Crystal  Space group  Theory  Effective mass of electrons [mₑ]
Sr₂HfPbO₆  P4/m  PBE  0.34